First-principles data

We ran DFT (PBEsol) on Sn₃SeTe₂ [P-3m1] (+2.4% biaxial (0001) strain at constant perpendicular cell length) and found that its strain energy is 11.12 meV per atom and its ⟨σ∥⟩ (tension positive) is 2.401 GPa.

When TiHfPbSrO₆ [I-4] ((100) plane strained biaxially by +2%) is calculated with MACE-MPA-0 (machine-learned potential), the strain energy is 6.346 meV per atom and the ⟨σ∥⟩ (tension positive) is 3.657 GPa.

We ran r2SCAN meta-GGA on Co₇Ti₄Ge₃Si₃ [R3m] ((0001) plane strained biaxially by -1%) and found that its strain energy is 3.506 meV per atom and its ⟨σ∥⟩ (tension positive) is -4.425 GPa.

When CdHgSTe [R3m] ((10-10) plane strained biaxially by -0.75%) is calculated with DFT-LDA, the strain energy is 0.580 meV per atom and the ⟨σ∥⟩ (tension positive) is -0.464 GPa.

We ran PBE+D3(BJ) on Pt₄SSe₄Te₃ [Cm] (+3.6% biaxial (001) strain at constant perpendicular cell length) and found that its strain energy is 26.08 meV per atom and its ⟨σ∥⟩ (tension positive) is 4.943 GPa.

When cubic SrTiO3 [Pm-3m] (-3% biaxial strain in the (111) plane) is calculated with DFT-LDA, the strain energy is 27.46 meV per atom and the ⟨σ∥⟩ (tension positive) is -13.03 GPa.

When BiSb₃Se₂Te₄ [R3m] ((0001) plane strained biaxially by -4.5%) is calculated with PET-OMat-S+D3(BJ) (machine-learned potential), the strain energy is 23.84 meV per atom and the ⟨σ∥⟩ (tension positive) is -2.901 GPa.

When 1T-HfSe₂ ((0001) plane strained biaxially by +1.5%) is calculated with DFT-LDA, the strain energy is 4.901 meV per atom and the ⟨σ∥⟩ (tension positive) is 2.166 GPa.

When zinc-blende InAs [F-43m] (-3% biaxial strain in the (001) plane) is calculated with PBE+D3(BJ), the strain energy is 11.86 meV per atom and the ⟨σ∥⟩ (tension positive) is -2.303 GPa.

When SnGe₅N₈ [Pm] ((001) plane strained biaxially by -1.2%) is calculated with PET-OMat-S (machine-learned potential), the strain energy is 3.214 meV per atom and the ⟨σ∥⟩ (tension positive) is -3.191 GPa.

When SnPbSTe [R3m] ((0001) plane strained biaxially by +1.2%) is calculated with PET-OMat-S (machine-learned potential), the strain energy is 1.431 meV per atom and the ⟨σ∥⟩ (tension positive) is 0.675 GPa.

We ran PET-OMAD-S (machine-learned potential) on ilmenite-type BiAgO₃ ((0001) plane strained biaxially by -2.4%) and found that its strain energy is 9.118 meV per atom and its ⟨σ∥⟩ (tension positive) is -4.185 GPa.